DFT results

## porous organosilicate glass (SiCOH) with a CH3:Si ratio of 2:3 (Si27C18O45H54 model), one Ne atom, at one cell's bottleneck, centred 2.89 Å from the nearest atom of the undisturbed glass, closest contact Ne to O 2.94 Å
PBE0-D3(BJ) on r²SCAN+rVV10 geometries results
remark: not checked against measurements; the glass is a bond-switching model; a lower path may be missing
bottleneck energy of the easiest permeation path through the glass, relative to the permeant in vacuum: -0.05 eV
overall diffusion barrier along the optimal minimum-energy path (MEP) through the glass, referenced to the lowest-energy site: 0.02 eV

## amorphous SiO2 of low density, one Kr atom, at one cell's bottleneck, in a ring of 8 Si and 8 O atoms, centred 2.72 Å from the nearest atom of the undisturbed glass, closest contact Kr to O 2.95 Å
r²SCAN on r²SCAN+rVV10 geometries results
remark: not checked against measurements; the glass is a bond-switching model
bottleneck energy of the easiest permeation path through the glass, relative to the permeant in vacuum: 0.36 eV
overall diffusion barrier along the optimal minimum-energy path (MEP) through the glass, referenced to the lowest-energy site: 0.48 eV

## P2O5-SiO2 glass with an atomic ratio Si:P of 8:1 (model composition Si32P4O74), one Ne atom, at one cell's bottleneck, in a ring of 5 Si, 1 P and 6 O atoms, centred 2.13 Å from the nearest atom of the undisturbed glass, closest contact Ne to O 2.40 Å
r²SCAN on r²SCAN+rVV10 geometries results
remark: not checked against measurements; the glass is a bond-switching model
bottleneck energy of the easiest permeation path through the glass, relative to the permeant in vacuum: 0.62 eV
overall diffusion barrier along the optimal minimum-energy path (MEP) through the glass, referenced to the lowest-energy site: 0.68 eV

## amorphous SiO2 with one OH group to six Si (modelled as Si36O75H6), one Xe atom, at one cell's bottleneck, in a ring of 10 Si and 10 O atoms, centred 1.85 Å from the nearest atom of the undisturbed glass, closest contact Xe to H 2.86 Å
r²SCAN+rVV10 results
remark: not checked against measurements; the glass is a bond-switching model
bottleneck energy of the easiest permeation path through the glass, relative to the permeant in vacuum: 2.53 eV
overall diffusion barrier along the optimal minimum-energy path (MEP) through the glass, referenced to the lowest-energy site: 2.65 eV
zero-point energy correction to the permeation barrier: 0.01 eV

## hydrogenated amorphous silicon carbonitride (SiCN:H) with 39% H (modelled as Si36N22C28H54), one CO molecule, at one cell's bottleneck, centred 1.87 Å from the nearest atom of the undisturbed glass, closest contact C to H 2.17 Å
PBE0-D3(BJ) on r²SCAN+rVV10 geometries results
remark: not checked against measurements; the glass is a bond-switching model; for the intact gas, which may also react with the glass; the gas only turns or shifts at the saddle
bottleneck energy of the easiest permeation path through the glass, relative to the permeant in vacuum: 0.31 eV
overall diffusion barrier along the optimal minimum-energy path (MEP) through the glass, referenced to the lowest-energy site: 0.50 eV

## amorphous AlN, one Ne atom, at one cell's bottleneck, in a ring of 4 Al and 4 N atoms, centred 1.66 Å from the nearest atom of the undisturbed glass, closest contact Ne to Al 2.02 Å
r²SCAN on r²SCAN+rVV10 geometries results
remark: not checked against measurements; a learned potential made the glass; bonds of the glass change
bottleneck energy of the easiest permeation path through the glass, relative to the permeant in vacuum: 4.25 eV
overall diffusion barrier along the optimal minimum-energy path (MEP) through the glass, referenced to the lowest-energy site: 3.48 eV

## Si30C10O55H30 model of organosilicate glass (SiCOH) with a methyl-to-silicon ratio of 1:3, one He atom, at one cell's bottleneck, in a ring of 9 Si and 9 O atoms, centred 2.13 Å from the nearest atom of the undisturbed glass, closest contact He to H 2.21 Å
rev-vdW-DF2 on r²SCAN+rVV10 geometries results
remark: not checked against measurements; the glass is a bond-switching model; the top is approximate, as no saddle converged
bottleneck energy of the easiest permeation path through the glass, relative to the permeant in vacuum: 0.07 eV
overall diffusion barrier along the optimal minimum-energy path (MEP) through the glass, referenced to the lowest-energy site: 0.12 eV

## vitreous InGaZnO4, one H2 molecule, at one cell's bottleneck, in a ring of 1 Ga, 1 In, 2 Zn and 4 O atoms, centred 2 Å from the nearest atom of the undisturbed glass, closest contact H to Zn 1.97 Å
rev-vdW-DF2 on r²SCAN+rVV10 geometries results
remark: not checked against measurements; a learned potential made the glass; bonds of the glass change; for the intact gas, which may also react with the glass
bottleneck energy of the easiest permeation path through the glass, relative to the permeant in vacuum: 1.66 eV
overall diffusion barrier along the optimal minimum-energy path (MEP) through the glass, referenced to the lowest-energy site: 1.29 eV

## non-crystalline SiOₓ of composition x = 1.75 (Si40O70 cell), one Ar atom, at one cell's bottleneck, in a ring of 7 Si and 6 O atoms, centred 2.17 Å from the nearest atom of the undisturbed glass, closest contact Ar to O 2.62 Å
PBE0-D3(BJ) on r²SCAN+rVV10 geometries results
remark: not checked against measurements; the glass is a bond-switching model
bottleneck energy of the easiest permeation path through the glass, relative to the permeant in vacuum: 1.41 eV
overall diffusion barrier along the optimal minimum-energy path (MEP) through the glass, referenced to the lowest-energy site: 1.66 eV

## amorphous SiOCN containing 11 atomic percent hydrogen (modeled as Si40O40N18C10H14), one NH3 molecule, at one cell's bottleneck, in a ring of 8 Si, 1 C, 2 N and 5 O atoms, centred 2.03 Å from the nearest atom of the undisturbed glass, closest contact H to H 2.07 Å
r²SCAN on r²SCAN+rVV10 geometries results
remark: not checked against measurements; the glass is a bond-switching model
bottleneck energy of the easiest permeation path through the glass, relative to the permeant in vacuum: 0.39 eV
overall diffusion barrier along the optimal minimum-energy path (MEP) through the glass, referenced to the lowest-energy site: 0.90 eV

## amorphous hydrogenated silicon nitride (SiN:H) with 20 atomic percent hydrogen (simulation cell Si44N62H26), one Ar atom, at one cell's bottleneck, in a ring of 8 Si and 8 N atoms, centred 1.36 Å from the nearest atom of the undisturbed glass, closest contact Ar to H 2.22 Å
r²SCAN+rVV10 results
remark: not checked against measurements; the glass is a bond-switching model
bottleneck energy of the easiest permeation path through the glass, relative to the permeant in vacuum: 2.63 eV
overall diffusion barrier along the optimal minimum-energy path (MEP) through the glass, referenced to the lowest-energy site: 2.42 eV
zero-point energy correction to the permeation barrier: 0.03 eV

## H12Si108 model of a-Si:H with 10% H, one H2O molecule, at one cell's bottleneck, in a ring of 10 Si atoms, centred 1.96 Å from the nearest atom of the undisturbed glass, closest contact O to Si 1.94 Å
rev-vdW-DF2 on r²SCAN+rVV10 geometries results
remark: not checked against measurements; a learned potential made the glass; bonds of the glass change; for the intact gas, which may also react with the glass; the gas is partly an ion, which semilocal DFT favours; a lower path may be missing
bottleneck energy of the easiest permeation path through the glass, relative to the permeant in vacuum: 2.59 eV
overall diffusion barrier along the optimal minimum-energy path (MEP) through the glass, referenced to the lowest-energy site: 3.07 eV

## 7 at.% F-doped silica glass (SiOF) modeled as Si36F8O68, one Ar atom, at one cell's bottleneck, in a ring of 7 Si and 7 O atoms, centred 2.01 Å from the nearest atom of the undisturbed glass, closest contact Ar to O 2.72 Å
PBE0-D3(BJ) on r²SCAN+rVV10 geometries results
remark: not checked against measurements; the glass is a bond-switching model
bottleneck energy of the easiest permeation path through the glass, relative to the permeant in vacuum: 0.91 eV
overall diffusion barrier along the optimal minimum-energy path (MEP) through the glass, referenced to the lowest-energy site: 1.15 eV

## amorphous ZrO2, one Ar atom
rev-vdW-DF2 on r²SCAN+rVV10 geometries results
remark: not checked against measurements; a learned potential made the glass; in some cells a lower path may be missing, or what the saddle joins is unconfirmed, or the barrier is only a lower bound for its path
energy barrier for permeation from the gas phase to the highest saddle point on the most favourable path through the glass, median across 5 simulation cells: 5.22 eV
median migration energy Em of 5 model cells (deepest site to the peak of the lowest-barrier path across the glass): 3.84 eV

## amorphous HfO2, one Kr atom
r²SCAN+rVV10 results
remark: not checked against measurements; a learned potential made the glass; in some cells the gas only turns or shifts at the saddle, or the barrier is only a lower bound for its path, or a lower path may be missing, or one of the path's saddles is unconfirmed, so the barrier may be too low
energy barrier for permeation from the gas phase to the highest saddle point on the most favourable path through the glass, median across 5 simulation cells: 6.42 eV
E_perm incl. ZPE (top of easiest path through the glass vs. free gas, median of 5 cells): 6.45 eV
median migration energy Em of 5 model cells (deepest site to the peak of the lowest-barrier path across the glass): 4.09 eV
migration energy Em including zero-point energy (highest point of the easiest path across the glass, relative to the most stable site, 5-cell median): 4.09 eV

## carbon-bridged OSG (SiCOH) with bridging CH2:O = 1:3 (model Si32C16O48H32), one N2 molecule, at one cell's bottleneck, in a ring of 7 Si and 7 O atoms, centred 2.47 Å from the nearest atom of the undisturbed glass, closest contact N to O 2.69 Å
rev-vdW-DF2 on r²SCAN+rVV10 geometries results
remark: not checked against measurements; the glass is a bond-switching model
bottleneck energy of the easiest permeation path through the glass, relative to the permeant in vacuum: 0.58 eV
overall diffusion barrier along the optimal minimum-energy path (MEP) through the glass, referenced to the lowest-energy site: 0.82 eV